Simulation summary

[r2SCAN+rVV10 with HSE06 band edges] orthorhombic BaTiO₃(100)/rhombohedral Sr₃V₂O₈(0001) junction: VBO (film − the substrate) = 0.483 eV, CBO (film − the substrate) = -1.23 eV
[r2SCAN+rVV10 with HSE06 band edges] tetragonal CdSiAs₂(110)/orthorhombic Nd₂S₃(100) junction (remark: 4f levels left out): VBO (film − the substrate) = 1.29 eV, CBO (film − the substrate) = 1.31 eV
[r2SCAN+rVV10 with HSE06 band edges] tetragonal SnO₂(110)/monoclinic TiS₃(001) junction, coincidence cell 2: VBO (film − the substrate) = -2.59 eV, CBO (film − the substrate) = -0.827 eV
[r2SCAN+rVV10 with HSE06 band edges] I4/mmm Sr3Ti2O7(001) on I4/mcm SrS2(100), fit 2: VBO (film − the substrate) = -1.88 eV, CBO (film − the substrate) = -0.807 eV
[r2SCAN+rVV10 with HSE06 band edges] Pn-3m Cu2O(111) on R-3m MgAl2Se4(0001): VBO (film − the substrate) = 0.466 eV, CBO (film − the substrate) = 0.460 eV
[r2SCAN+rVV10 with HSE06 band edges] tetragonal SnF₄(001)/cubic InP(100) junction: VBO (film − the substrate) = -4.26 eV, CBO (film − the substrate) = -0.0986 eV
[r2SCAN+rVV10 with HSE06 band edges] cubic SrO(100)/monoclinic Al₂O₃(100) junction: VBO (film − the substrate) = 1.10 eV, CBO (film − the substrate) = -0.762 eV
[r2SCAN+rVV10 with HSE06 band edges] monoclinic ScAl₃N₄(010) [wurtzite (11-20)]/cubic SrTiO₃(110) junction: VBO (film − the substrate) = 1.00 eV, CBO (film − the substrate) = 2.71 eV